DFT results

crystal & space group & case & theory & remark & result \\
\hline
K$_{4}$S$_{6}$SiSn & No. 1 & 119Sn Mössbauer resonance & r²SCAN+rVV10 & - & isomer shift against CaSnO3 or SnO2 (Sn) 1.27 mm/s; quadrupole splitting (Sn) 1.31 mm/s; field gradient Vzz (Sn) -13.9 ×10²¹ V/m²; field gradient's asymmetry (Sn) 0.93 \\
C$_{5}$HfTa$_{5}$ & No. 12 & - & DFT (r2SCAN) & metallic, and in good metals electrons carry most of the heat & bulk over shear modulus 1.58; longitudinal sound speed 6.14 km/s; transverse sound speed 3.60 km/s; mean sound speed 3.99 km/s; Debye temperature 516 K; minimum lattice thermal conductivity 1.4 W/(m K) \\
CsCu$_{3}$F$_{12}$Na$_{4}$ & No. 204 & - & DFT (r2SCAN) & - & shear modulus 19.1 GPa; Young's modulus 50.2 GPa; Poisson ratio 0.32; density 3.95 g/cm³; hydrostatic bulk modulus 45.4 GPa; universal anisotropy index 0.27 \\
Pr$_{3}$Pt$_{3}$Sb$_{4}$ & No. 220 & - & DFT (r2SCAN) & - & colour CIELAB (L*) 71; colour CIELAB (a*) -5; colour CIELAB (b*) 0.00; colour CIELAB (C*) 5 \\
FPRhSr & No. 129 & - & DFT (r2SCAN) & - & permittivity at 633 nm (ε1) 7.9; permittivity at 633 nm (ε2) 3.5 \\
Cu$_{2}$Li$_{2}$O$_{12}$S$_{3}$ & No. 15 & - & r²SCAN+U & - & energy of formation -1.60 eV per atom \\
C$_{22}$H$_{24}$CdCl$_{2}$N$_{8}$O$_{2}$S$_{2}$ & No. 2 & - & hybrid DFT (HSE06) & - & theoretical least direct gap 4.20 eV; theoretical band gap with spin-orbit coupling 4.18 eV \\
CaGa$_{3}$GeNi & No. 107 & - & DFT (r2SCAN) & - & resistivity times mean free path along worst axis 31.1 ×10⁻¹⁶ Ω m² \\
CdNi & No. 227 & - & DFT (r2SCAN) & - & states at the Fermi level 0.60 per eV per atom \\
Nb$_{2}$Si$_{2}$Ta & No. 127 & - & DFT (r2SCAN) & - & absorption of a small sphere in water (400 to 700 nm) 14 μm²/μm³; absorption of a small sphere in water (700 to 1350 nm) 4.7 μm²/μm³ \\
GeSiTi$_{2}$ & No. 38 & - & DFT (r2SCAN) & - & elastic constant (C44) 64.9 GPa; elastic constant (C55) 63.1 GPa; elastic constant (C66) 152 GPa \\
C14H16O5 & P-1 & - & r²SCAN+rVV10 & - & mean Bader charge (C) 0.28 e; mean Bader charge (H) 0.12 e; mean Bader charge (O) -1.19 e \\
AuGe$_{2}$Pd$_{7}$ & No. 139 & - & DFT (r2SCAN) & - & mean interband ε2 from 800 to 2500 nm 36 \\
C5H7NO & P21/c & - & r²SCAN+rVV10 & - & field gradient Vzz (O) -13.5 ×10²¹ V/m²; field gradient's asymmetry (O) 0.46; quadrupole coupling size (O) 8.34 MHz; highest NQR line (O) 2.41 MHz; field gradient Vzz (N) -5.40 ×10²¹ V/m²; field gradient's asymmetry (N) 0.44 \\
SrSnSe2 & Pmn21 & - & r²SCAN+rVV10 & - & field gradient Vzz (Sr) 2.25 ×10²¹ V/m²; field gradient's asymmetry (Sr) 0.31; quadrupole coupling size (Sr) 16.6 MHz; highest NQR line (Sr) 2.74 MHz; field gradient Vzz (Sn) 5.87 ×10²¹ V/m²; field gradient's asymmetry (Sn) 0.39 \\
Fe$_{4}$P$_{4}$Ta$_{5}$ & No. 87 & - & DFT (r2SCAN) & - & theoretical band gap with spin-orbit coupling 0.00 eV \\
AuCu$_{2}$Zn$_{2}$ & No. 127 & - & DFT (r2SCAN) & - & colour CIELAB (L*) 83; colour CIELAB (a*) -2; colour CIELAB (b*) -3; colour CIELAB (C*) 3 \\
Ce$_{2}$Cl$_{6}$Li & No. 14 & - & r²SCAN+U & - & nearest neighbours (Li–Cl) 2.43 Å; nearest neighbours (Ce–Cl) 2.89 Å \\
CrGeSe$_{3}$Tl & No. 11 & - & r²SCAN+rVV10 shifted to the HSE06 gap & - & refractive index at long wavelengths 3.50; electronic permittivity 12.3; refractive index at 589 nm 4.03; birefringence at long wavelengths 0.567; birefringence at 589 nm 1.033; onset of direct absorption at 1 per μm 0.79 eV \\
Ca$_{2}$Cu$_{3}$Ge$_{4}$Rh & No. 115 & - & DFT (r2SCAN) & - & permittivity at 633 nm (ε1) -11; permittivity at 633 nm (ε2) 11 \\
Cl$_{6}$CoMnTl$_{2}$ & No. 2 & - & r²SCAN+U & - & energy of formation -1.29 eV per atom \\
CaGaSr$_{2}$ & No. 123 & - & DFT (r2SCAN) & - & unscreened plasma energy of free electrons 3.37 eV; least unscreened plasma energy over polarisations 3.27 eV; lowest plasmon 9.39 eV; plasmonic quality −ε1/ε2 at 633 nm 1.6; sunlight absorbed by an opaque piece 31 %; daylight through a 10 nm film 59 % \\
GaAlO3 & Pna21 & - & r²SCAN shifted to the HSE06 gap & - & refractive index at 589 nm (along a) 1.82; refractive index at 589 nm (along b) 1.81; refractive index at 589 nm (along c) 1.81 \\
FeNiO$_{6}$Y$_{2}$ & No. 14 & - & r²SCAN+U & - & nearest neighbours (Fe–O) 1.95 Å; nearest neighbours (Ni–O) 1.98 Å; nearest neighbours (Y–O) 2.24 Å \\